formula; symmetry; theory; states at Fermi level with spin-orbit coupling [per eV per atom]
calcium nickel tin arsenide (Ca₂Ni₄SnAs₃); P4̄m2; r2SCAN; 0.58